First-principles data

RPBE gives Ir at the Σ3 (111)[1-10] symmetric tilt grain boundary in fcc Cu (one solute atom per 0.66 nm²) (remark: the same calculation in r2SCAN missed its lab check) an impurity segregation energy from substitutional solution in bulk copper, energetically most favourable site (negative if bound) of 0.03 eV. r²SCAN predicts that interfacial Be in the Cu(111)/Si$_3$N$_4$(0001) coincidence interface (beta polymorph of Si$_3$N$_4$) (lowest-energy interstitial site, 1 solute per 0.50 nm², 9:1 surface-cell coincidence, twist 0°, Si$_3$N$_4$ strain -0.3% and -0.3%) (remark: not checked against measurements; an idealized interface, with no sites tried inside the Si3N4) has a solute segregation energy, referenced to a substitutional site in bulk Cu (negative values favour segregation) of -0.27 eV. r²SCAN+rVV10 gives Zn at the coherent Cu(111)/bilayer h-BN interface (most stable interstitial site that displaces no host atom, one solute atom per 0.66 nm², matched at 1:1 surface cells, rotated by 0°, BN strained by 0.7% and 0.7%) (remark: not checked against measurements; an idealized interface, with no sites tried inside the BN) a solute segregation energy, referenced to a substitutional site in bulk Cu (negative values favour segregation) of 1.47 eV. r²SCAN predicts that Ta at the Cu(001)/TiN(001) coincidence interface (most compressed Cu site, solute density 1/0.83 nm⁻², coincidence cell 13:9, twist 33.7°, ε(TiN) = 1.5%, 1.5%) (remark: not checked against measurements; an idealized interface, with no sites tried inside the TiN) has a solute segregation energy, referenced to a substitutional site in bulk Cu (negative values favour segregation) of -0.35 eV. r²SCAN gives V at the coincidence interface of Cu(111) with N-terminated WC-type TaN(0001) (substituting for Cu on the interface plane, one solute atom per 0.66 nm², matched at 4:3 surface cells, rotated by 30°, TaN strained by -0.6% and -0.6%) (remark: not checked against measurements; an idealized interface, with no sites tried inside the TaN; the two sides sheared, so it depends on the coverage) a solute segregation energy, referenced to a substitutional site in bulk Cu (negative values favour segregation) of -2.68 eV. RPBE predicts that V impurity at the coincidence-matched Cu(111)/Ta(110) (bcc) heterointerface (0.78 nm² of interface per solute atom, supercell with 14:10 surface cells, rotation angle 10.2°, in-plane strains in Ta of 3.1% and -2.7%) (remark: not checked against measurements; an idealized interface, with no sites tried inside the Ta) has an impurity segregation energy from substitutional solution in bulk copper, energetically most favourable site (negative if bound) of -0.48 eV. r²SCAN predicts that argon segregated at the Cu(111)∥Ru(0001) coincidence interface (in place of the most compressed Cu, solute density 1 per 0.72 nm², commensurate at 13:12 surface cells, rotated through 16.1°, Ru lattice strained by -2.7% and -2.7%) (remark: not checked against measurements; an idealized interface, with no sites tried inside the Ru) has a solute segregation energy, referenced to a substitutional site in bulk Cu (negative values favour segregation) of 0.15 eV. RPBE gives silicon segregated at the Cu(111)∥Ti(0001) coincidence interface (0.66 nm² of interface per solute atom, supercell with 4:3 surface cells, rotation angle 30°, in-plane strains in Ti of -0.6% and -0.6%) (remark: not checked against measurements; an idealized interface, with no sites tried inside the Ti) an impurity segregation energy from substitutional solution in bulk copper, energetically most favourable site (negative if bound) of -0.36 eV.